Q: What does r2SCAN give for HfSc2MnRu2 (I4/mmm) (remark: doubtful: it includes the strain energy of another functional's geometry)?
A: The energy of mixing from Sc3MnRu2 and Hf3MnRu2 in the P4/mmm structure is 10.27 meV/atom.

Q: What does HSE06+BSE give for orthorhombic perovskite scandium orthoaluminate?
A: The binding energy of the lowest direct exciton is 0.752 eV, the energy of the lowest bright exciton is 6.138 eV and the refractive index at 589 nm with excitons is 2.083.

Task: estimate the r2SCAN result for a (100)-oriented surface of CoPt<sub>3</sub>Ni<sub>2</sub> (C2/m) (19.4-Å-thick slab).
Answer: net magnetic moment 0.83 μB per atom

Task: estimate the r2SCAN result for a (11-20)-oriented surface of Cs<sub>2</sub>NaMnH<sub>6</sub> (P-3m1) (6.2-Å-thick slab).
Answer: electron affinity 1.04 eV

Q: What does r2SCAN+rVV10 give for a neutral In vacancy (site 3 of 3) in CoIn6 (P4/mmm) (28-atom cell, In-rich)?
A: The formation energy is 0.15 eV.

Q: What does HSE06 give for a (11-20)-oriented surface of InB<sub>2</sub>P<sub>2</sub>As (P3m1) (5.2-Å-thick slab) (remark: doubtful: it includes the strain energy of another functional's geometry)?
A: The surface energy is 0.57 J/m².

Task: estimate the r2SCAN result for In<sub>3</sub>CuAl<sub>3</sub>Ge<sub>2</sub> (P-62m).
Answer: density of states within about 0.4 eV of the Fermi level 0.367 states/eV per atom

Task: estimate the PBEsol result for the (001) surface of GdLuO3 (Pnma) (8.4 Å film).
Answer: ionization potential 5.43 eV

Task: estimate the r2SCAN result for a substitutional F impurity at the N site (site 1 of 4) in ZrTi<sub>6</sub>N<sub>7</sub> (R-3m) (x_F = 14.3%).
Answer: density of states within about 0.4 eV of the Fermi level 0.471 states/eV per atom

Task: estimate the HSE06 result for a (11-20)-oriented surface of Sc<sub>3</sub>S<sub>2</sub> (R-3m) (5.3-Å-thick slab) (remark: doubtful: it includes the strain energy of another functional's geometry).
Answer: surface energy 1.17 J/m²

Q: What does PBEsol give for EuAu<sub>2</sub>Ge<sub>2</sub> (Fmmm)?
A: The volume is 20.1 Å³ per atom.

Task: estimate the LDA result for a substitutional C impurity at the N site (site 3 of 5) in HfZrTi<sub>3</sub>N<sub>5</sub> (R3m) (x_C = 20%).
Answer: density of states within about 0.4 eV of the Fermi level 0.357 states/eV per atom

Task: estimate the MACE-MPA-0 (machine-learned potential) result for Y5SbBi4 (I4/m).
Answer: volume 31.6 Å³ per atom

Task: estimate the HSE06 result for a (10-10)-oriented surface of Pd<sub>3</sub>Au<sub>3</sub>Ga<sub>2</sub> (P-62m) (12.2-Å-thick slab).
Answer: work function 4.75 eV

Q: What does MEAM (force field) give for the (10-11) surface of Fe7Pt6 (R-3m) (4.1 Å film)?
A: The surface energy is 2.36 J/m².

Task: estimate the PET-MAD-S 1.6 (machine-learned potential) result for Bi substituting for V in V3S4 (P63/m) (1 in 12).
Answer: substitution energy 4.88 eV